DFT results

## monoclinic MgSiO3 (C2/m), +1.6% (001) biaxial strain
PET-OMAD-S+D3(BJ) (machine-learned potential) results
strain energy per atom: 4.948 meV per atom
average in-plane normal stress (+ tensile, − compressive): 4.768 GPa

## cubic MnCoTe (F-43m), ε_[111] = -3%, uniaxial
PET-OMat-S (machine-learned potential) results
strain energy per atom: 6.774 meV per atom
stress along the uniaxial loading direction (positive for tension): -4.396 GPa

## orthorhombic W3VCN (Imm2), +1.5% (010) biaxial strain
PET-MAD-S 1.6 (machine-learned potential) results
strain energy per atom: 9.824 meV per atom
average in-plane normal stress (+ tensile, − compressive): 8.509 GPa

## SnBr2 (C2/m), -1.5% uniaxial strain along [100]
rVV10 results
strain energy per atom: 0.232 meV per atom
stress along the uniaxial loading direction (positive for tension): -0.163 GPa

## orthorhombic CuSiO3 (Pmma), (001) plane strained biaxially by +1%, remaining dimensions unchanged
SevenNet-0+D3(BJ) (machine-learned potential) results
remark: not the ground state
strain energy per atom: 1.323 meV per atom
average in-plane normal stress (+ tensile, − compressive): 1.830 GPa

## hexagonal close-packed Al, +1.6% strain along [0001], no Poisson relaxation
HISS results
remark: doubtful
strain energy per atom: 2.174 meV per atom

## trirutile ZnTa2O6, ε_[001] = +3%, uniaxial
r2SCAN results
strain energy per atom: 8.785 meV per atom
stress along the uniaxial loading direction (positive for tension): 8.091 GPa

## orthorhombic AlGa2NAs2 (Imm2), ε_[100] = +0.75%, uniaxial
SevenNet-l3i5 (machine-learned potential) results
strain energy per atom: 0.247 meV per atom
stress along the uniaxial loading direction (positive for tension): 0.569 GPa

## trigonal MgO (P3m1), under +3.6% shear between [1-100] and [11-20]
r2SCAN results
strain energy per atom: 2.316 meV per atom
stress in shear: 1.739 GPa

## rhombohedral Sn3GeSi6 (R3m), under +2.25% shear between [0001] and [11-20]
PET-MAD-S 1.6+D3(BJ) (machine-learned potential) results
strain energy per atom: 1.132 meV per atom
stress in shear: 0.703 GPa

## rhombohedral InGaZnO4 (R3m), (0001) plane strained biaxially by -3%, remaining dimensions unchanged
r2SCAN results
strain energy per atom: 30.47 meV per atom
average in-plane normal stress (+ tensile, − compressive): -14.60 GPa

## tetragonal KGaSnS4 (I-4), +1.5% (001) biaxial strain
PET-MAD-S 1.6 (machine-learned potential) results
strain energy per atom: 1.690 meV per atom
average in-plane normal stress (+ tensile, − compressive): 0.633 GPa

## anatase TiO2 (I4_1/amd), ε_[001] = -0.8%, uniaxial
PBEsol results
strain energy per atom: 0.245 meV per atom
stress along the uniaxial loading direction (positive for tension): -0.872 GPa

## monoclinic PdSe2 (P2_1/c), -2% (001) biaxial strain
rVV10 results
strain energy per atom: 2.471 meV per atom
average in-plane normal stress (+ tensile, − compressive): -0.915 GPa

## hexagonal Mn2Ge (P6_3/mmc), under +4.5% shear between [0001] and [11-20]
HSE06 results
remark: doubtful
strain energy per atom: 2.705 meV per atom
stress in shear: 1.092 GPa

## trigonal InGaPAs (P3m1), -1.6% (10-10) biaxial strain
PET-OMAD-S (machine-learned potential) results
strain energy per atom: 4.805 meV per atom
average in-plane normal stress (+ tensile, − compressive): -2.026 GPa

## cubic BaSi2, (001) plane strained biaxially by +2.4%, remaining dimensions unchanged
r2SCAN results
strain energy per atom: 11.46 meV per atom
average in-plane normal stress (+ tensile, − compressive): 2.828 GPa

## rhombohedral Li2AgBiBr6 (R3), +3% (0001) biaxial strain
PBEsol results
strain energy per atom: 5.512 meV per atom
average in-plane normal stress (+ tensile, − compressive): 1.071 GPa

## trigonal GeSi2 (P-3m1), (0001) plane strained biaxially by +1%, remaining dimensions unchanged
MACE-MPA-0 (machine-learned potential) results
strain energy per atom: 2.585 meV per atom
average in-plane normal stress (+ tensile, − compressive): 1.903 GPa

## K2NiF4-type Ca2SiO4, under +4.5% shear between [001] and [100]
vdW-DF3-opt1 results
strain energy per atom: 7.076 meV per atom
stress in shear: 4.755 GPa

## trigonal Mg2CdZn3O6 (P3m1), -1.6% (10-10) biaxial strain
r2SCAN results
strain energy per atom: 5.274 meV per atom
average in-plane normal stress (+ tensile, − compressive): -5.346 GPa

## Ti2NbV2Fe (C2/m), -4.5% biaxial strain in the (100) plane, other dimensions held
PBEsol results
strain energy per atom: 82.59 meV per atom
average in-plane normal stress (+ tensile, − compressive): -22.08 GPa

## tetragonal Nb4Ni4SiGe3 (I4mm), +1.5% strain along [110], no Poisson relaxation
SevenNet-0 (machine-learned potential) results
strain energy per atom: 2.074 meV per atom
stress along the uniaxial loading direction (positive for tension): 3.043 GPa

## monoclinic Ba2ReH7 (Cm), +0.8% (001) biaxial strain
PBEsol results
strain energy per atom: 0.417 meV per atom
average in-plane normal stress (+ tensile, − compressive): 0.599 GPa

## triclinic ZnGa2SeSTe2 (P1), -1% (100) biaxial strain
MACE-MPA-0+D3(BJ) (machine-learned potential) results
strain energy per atom: 1.197 meV per atom
average in-plane normal stress (+ tensile, − compressive): -0.747 GPa

## tetragonal SiS2, under +1.12% shear between [110] and [001]
PET-OMAD-S (machine-learned potential) results
strain energy per atom: 0.270 meV per atom
stress in shear: 0.350 GPa

## tetragonal CdZnSe2 (P-4m2), +1% (001) biaxial strain
r2SCAN results
strain energy per atom: 0.589 meV per atom
average in-plane normal stress (+ tensile, − compressive): 0.545 GPa

## orthorhombic InAlPAs (Pmm2), (001) plane strained biaxially by +3%, remaining dimensions unchanged
r2SCAN results
strain energy per atom: 20.76 meV per atom
average in-plane normal stress (+ tensile, − compressive): 4.329 GPa

## dehydroxylated pyrophyllite (Al2Si4O11) (P-1), ε_[010] = -1.5%, uniaxial
r2SCAN+D3(BJ) results
strain energy per atom: 1.457 meV per atom
stress along the uniaxial loading direction (positive for tension): -2.401 GPa

## tetragonal BaZrO3 (I4/mcm), +3% (001) biaxial strain
r2SCAN-L results
strain energy per atom: 23.57 meV per atom
average in-plane normal stress (+ tensile, − compressive): 8.692 GPa

## rhombohedral In2Al5As4P3 (R3m), +1% (0001) biaxial strain
PET-OMAD-S (machine-learned potential) results
strain energy per atom: 2.096 meV per atom
average in-plane normal stress (+ tensile, − compressive): 1.418 GPa

## scheelite LuNbO4, +0.5% (001) biaxial strain
PBEsol results
strain energy per atom: 0.661 meV per atom
average in-plane normal stress (+ tensile, − compressive): 1.801 GPa